{"compound": "amorphous La2Si2O7", "system": "reaction Si-O + H2 → Si-H + H-O of one molecule with one Si-O bond, lowest found in a search over such bonds", "method": "r2SCAN on r2SCAN+rVV10 geometries", "remark": "barely checked against measurements; a learned potential made the glass; probably about 0.2 eV too low, to judge by coupled cluster on molecules; the search is unsure in glasses with a metal; the attacked bond doesn't fully break", "ETS (vs. free gas + empty glass) [eV]": 1.34}
{"compound": "Si(SiH₃)(OH)₂-SiH₃ + HO₂⁻ reaction in water (Si–Si bond oxidation, silicon cluster model)", "system": "1 further explicit water, etchant at 1 mol/L, an alternative to the lowest path found, multistep oxidation", "method": "DLPNO-CCSD(T)/CBS//B3LYP-D4 plus ωB97M-V/SMD solvation", "remark": "this method missed its lab check; with so few waters the barrier may be far off", "Gibbs energy of activation at 25 °C taken as the largest increase from the reactants or any preceding minimum [kJ mol⁻¹]": 38.2}
{"compound": "Al3Ir", "space_group": "P63/mmc", "system": "free-standing 0.77 nm thick (0001) film, 6 atomic layers, both faces Al-terminated and cut 1.32 Å above the next Al/Ir layer, 300 K, current along [1-100]", "method": "RPBE on rescaled r2SCAN geometries", "remark": "not checked against measurements", "ballistic conductance per unit width G/W [G₀/nm]": 5.52, "ballistic conductance per unit cross-sectional area [×10¹⁵ S/m²]": 0.546, "per-area ballistic conductance ratio (G/A)/(G/A)_bulk": 2.14, "conductivity normalised by its bulk value at the same constant τ": 2.24, "percentage of ballistic conductance from the spin channel that dominates transport [%]": 50}
{"compound": "slab model of the tetragonal HfO₂ (112) surface (P42/nmc, free-standing, 8 cation layers)", "system": "planes indexed using lattice constants 3.6, 3.6, 5.2 Å, after adsorption of 2 H₂O on each face of the 36 Å² cell", "method": "r2SCAN+rVV10", "remark": "not checked against measurements; it may have no barrier to the lower form; sensitive to the arrangement of H; only metastable; the k-mesh can miss a band edge", "χ (bulk CBM, two-surface average) [eV]": 1.78}
{"compound": "gas-phase reaction Rh(acac)(cod) + SiHCl₃ = Rh(SiCl₃)(cod) + acacH", "system": "Hacac: acetylacetone (enol), acac: acetylacetonate, cod: 1,5-cyclooctadiene", "method": "PBE0-D3(BJ)//ωB97X-D3(BJ)", "remark": "not checked against measurements", "TS enthalpy at 298 K relative to separated reactants (singlet pathway, step 1 of 2) [kJ mol⁻¹]": 18.4}
{"compound": "sphalerite (ZnS)", "system": "Ni at an interstitial site (Niᵢ)", "method": "DD-RSH-CAM", "remark": "a lower state may be missing; less sure for a partly filled d or f shell; this method missed its lab check", "charge-state transition level (+1/+2) referenced to the VBM [eV]": 1.71, "charge-state transition level (+1/+2) under the CBM [eV]": 2.38}
{"compound": "β-Si₃N₄", "space_group": "No. 176", "system": "Ir at an interstitial site (Irᵢ), charge +3, atom: Si with 4 N at 1.69 to 1.80 Å, 2.8 Å from the defect", "method": "r²SCAN", "ground-state partial charge on silicon from Bader analysis [e]": 3.07, "Δq_Bader(Si) relative to the pristine bulk [e]": -0.01}
{"compound": "Mo adatom on the Si-terminated (101) surface of C11b MoSi₂", "system": "non-reconstructed surface, lowest-γ termination", "method": "r²SCAN", "remark": "this method missed its lab check on pure metals' adatoms; a lower path may exist; this ideal face wouldn't be stable in equilibrium", "migration energy barrier transverse to [010] [eV]": 1.65}